Simulation summary

TiPd3Au4 (Immm); DFT (r2SCAN); Drude plasma frequency: 4.12 eV; r.m.s. Fermi speed: 5.33 ×10⁵ m/s; electrical resistivity times electron MFP: 16.7 ×10⁻¹⁶ Ω m²; lowest plasma frequency ωp: 3.00 eV; ωp,max: 4.63 eV; ρ0λ along the best axis: 13.4 ×10⁻¹⁶ Ω m²
LaPdAl (Pbcm); DFT (r2SCAN); Drude plasma frequency: 2.93 eV; r.m.s. Fermi speed: 3.08 ×10⁵ m/s; electrical resistivity times electron MFP: 19.2 ×10⁻¹⁶ Ω m²; lowest plasma frequency ωp: 2.52 eV; ωp,max: 3.34 eV; ρ0λ along the best axis: 15.1 ×10⁻¹⁶ Ω m²
CaIr2GaGe (P4/nmm); DFT (r2SCAN); Drude plasma frequency: 4.17 eV; r.m.s. Fermi speed: 5.92 ×10⁵ m/s; electrical resistivity times electron MFP: 17.2 ×10⁻¹⁶ Ω m²; lowest plasma frequency ωp: 3.69 eV; ωp,max: 4.40 eV; ρ0λ along the best axis: 15.2 ×10⁻¹⁶ Ω m²
MoMnAs2 (Pmn21); DFT (r2SCAN); Drude plasma frequency: 1.49 eV; r.m.s. Fermi speed: 2.40 ×10⁵ m/s; electrical resistivity times electron MFP: 56.5 ×10⁻¹⁶ Ω m²; lowest plasma frequency ωp: 1.45 eV; ωp,max: 1.51 eV; ρ0λ along the best axis: 54.6 ×10⁻¹⁶ Ω m²
NiIn2 (Fm-3m); DFT (r2SCAN); Drude plasma frequency: 7.74 eV; r.m.s. Fermi speed: 10.2 ×10⁵ m/s; electrical resistivity times electron MFP: 8.43 ×10⁻¹⁶ Ω m²
Y3Sc3IrTe2 (P-62m); DFT (r2SCAN); Drude plasma frequency: 1.85 eV; r.m.s. Fermi speed: 2.12 ×10⁵ m/s; electrical resistivity times electron MFP: 34.1 ×10⁻¹⁶ Ω m²; lowest plasma frequency ωp: 1.40 eV; ωp,max: 2.52 eV; ρ0λ along the best axis: 18.6 ×10⁻¹⁶ Ω m²
Sr2Zn3Al2 (C2/m); DFT (r2SCAN); Drude plasma frequency: 4.31 eV; r.m.s. Fermi speed: 6.47 ×10⁵ m/s; electrical resistivity times electron MFP: 18.6 ×10⁻¹⁶ Ω m²; lowest plasma frequency ωp: 3.23 eV; ωp,max: 4.83 eV; ρ0λ along the best axis: 15.2 ×10⁻¹⁶ Ω m²
MgRu2O6 (P321); DFT (r2SCAN); Drude plasma frequency: 0.56 eV; r.m.s. Fermi speed: 1.37 ×10⁵ m/s; electrical resistivity times electron MFP: 239 ×10⁻¹⁶ Ω m²; lowest plasma frequency ωp: 0.48 eV; ωp,max: 0.69 eV; ρ0λ along the best axis: 150 ×10⁻¹⁶ Ω m²
LaRhGa2 (P2_1/m); DFT (r2SCAN); Drude plasma frequency: 3.89 eV; r.m.s. Fermi speed: 4.88 ×10⁵ m/s; electrical resistivity times electron MFP: 16.7 ×10⁻¹⁶ Ω m²; lowest plasma frequency ωp: 3.74 eV; ωp,max: 4.10 eV; ρ0λ along the best axis: 15.0 ×10⁻¹⁶ Ω m²
SrCa3Ni (P-1); r2SCAN+rVV10; Drude plasma frequency: 2.47 eV; r.m.s. Fermi speed: 3.29 ×10⁵ m/s; electrical resistivity times electron MFP: 28.8 ×10⁻¹⁶ Ω m²; lowest plasma frequency ωp: 2.21 eV; ωp,max: 2.69 eV; ρ0λ along the best axis: 25.0 ×10⁻¹⁶ Ω m²
Sc6RuGa5 (Cmmm); DFT (r2SCAN); Drude plasma frequency: 2.23 eV; r.m.s. Fermi speed: 3.15 ×10⁵ m/s; electrical resistivity times electron MFP: 33.8 ×10⁻¹⁶ Ω m²; lowest plasma frequency ωp: 2.00 eV; ωp,max: 2.41 eV; ρ0λ along the best axis: 29.5 ×10⁻¹⁶ Ω m²
Ba2SrAu (Cmcm); DFT (r2SCAN); Drude plasma frequency: 2.12 eV; r.m.s. Fermi speed: 2.92 ×10⁵ m/s; electrical resistivity times electron MFP: 34.6 ×10⁻¹⁶ Ω m²; lowest plasma frequency ωp: 1.89 eV; ωp,max: 2.26 eV; ρ0λ along the best axis: 29.0 ×10⁻¹⁶ Ω m²
MoCr2Pd9 (P4/mmm); DFT (r2SCAN); Drude plasma frequency: 3.18 eV; r.m.s. Fermi speed: 2.43 ×10⁵ m/s; electrical resistivity times electron MFP: 13.2 ×10⁻¹⁶ Ω m²; lowest plasma frequency ωp: 2.80 eV; ωp,max: 3.35 eV; ρ0λ along the best axis: 12.3 ×10⁻¹⁶ Ω m²
YTiRh2 (P4/mmm); DFT (r2SCAN); Drude plasma frequency: 4.16 eV; r.m.s. Fermi speed: 4.02 ×10⁵ m/s; electrical resistivity times electron MFP: 12.7 ×10⁻¹⁶ Ω m²; lowest plasma frequency ωp: 3.91 eV; ωp,max: 4.62 eV; ρ0λ along the best axis: 10.1 ×10⁻¹⁶ Ω m²
Y3Pd (Pnma); DFT (r2SCAN); Drude plasma frequency: 1.53 eV; r.m.s. Fermi speed: 1.66 ×10⁵ m/s; electrical resistivity times electron MFP: 37.9 ×10⁻¹⁶ Ω m²; lowest plasma frequency ωp: 1.49 eV; ωp,max: 1.61 eV; ρ0λ along the best axis: 34.2 ×10⁻¹⁶ Ω m²
RhIr5 (P4/mmm); DFT (r2SCAN); Drude plasma frequency: 9.46 eV; r.m.s. Fermi speed: 7.31 ×10⁵ m/s; electrical resistivity times electron MFP: 4.22 ×10⁻¹⁶ Ω m²; lowest plasma frequency ωp: 8.83 eV; ωp,max: 9.76 eV; ρ0λ along the best axis: 3.96 ×10⁻¹⁶ Ω m²